Calculated properties

Q: What does r²SCAN give for D019 Mg0.25Cd0.75 (P63/mmc, hexagonal)?
A: The rigidity modulus is 16.1 GPa, the Young modulus is 44.0 GPa, the Poisson's ratio ν is 0.36, the crystal density is 7.14 g/cm³, the bulk modulus of elasticity is 53.6 GPa and the universal anisotropy index A^U is 0.37.
When it is measured, the shear modulus is 11 GPa (Voigt average from measured stiffnesses) and the bulk modulus is 40.1 GPa (Voigt average from measured stiffnesses).

Q: What does r²SCAN give for Mn2MoGeN (P4/mbm, tetragonal)?
A: The rigidity modulus is 72.4 GPa, the Young modulus is 187 GPa, the Poisson's ratio ν is 0.29, the crystal density is 7.80 g/cm³, the bulk modulus of elasticity is 143 GPa and the universal anisotropy index A^U is 0.34.

Task: estimate the r2SCAN+rVV10 result for CsPrS2 (P63/mmc).
Answer: rigidity modulus 24.4 GPa, Young modulus 61.6 GPa, Poisson's ratio ν 0.26, crystal density 4.48 g/cm³, bulk modulus of elasticity 43.0 GPa and universal anisotropy index A^U 0.01

Q: What does r2SCAN+rVV10 give for TaVTe4 (P2/m)?
A: The rigidity modulus is 19.1 GPa, the Young modulus is 47.2 GPa, the Poisson's ratio ν is 0.24, the crystal density is 7.43 g/cm³, the bulk modulus of elasticity is 27.5 GPa and the universal anisotropy index A^U is 2.3.

Q: What does r²SCAN give for quadruple perovskite Ru4Cu3PrO12?
A: The rigidity modulus is 91.9 GPa, the Young modulus is 244 GPa, the Poisson's ratio ν is 0.33, the crystal density is 7.41 g/cm³, the bulk modulus of elasticity is 236 GPa and the universal anisotropy index A^U is 0.30.

Q: What does r2SCAN+U give for FePdSbO6 (P-31c)?
A: The rigidity modulus is 94.3 GPa, the Young modulus is 243 GPa, the Poisson's ratio ν is 0.29, the crystal density is 6.45 g/cm³, the bulk modulus of elasticity is 183 GPa and the universal anisotropy index A^U is 0.44.

Task: estimate the r²SCAN result for inverse spinel Ga2MgO4 (Imma, orthorhombic).
Answer: rigidity modulus 101 GPa, Young modulus 259 GPa, Poisson's ratio ν 0.28, crystal density 5.35 g/cm³, bulk modulus of elasticity 197 GPa and universal anisotropy index A^U 0.47
In the lab, Ga2MgO4 (spinel, Fd-3m) shows a density of 5.298 g/cm³ (X-ray density) and a bulk modulus of 192 GPa (derived from measured elastic constants).

Q: What does r²SCAN give for Pt2IrMg3Y3 (P-62m, hexagonal)?
A: The rigidity modulus is 31.3 GPa, the Young modulus is 84.4 GPa, the Poisson's ratio ν is 0.35, the crystal density is 8.08 g/cm³, the bulk modulus of elasticity is 92.7 GPa and the universal anisotropy index A^U is 0.15.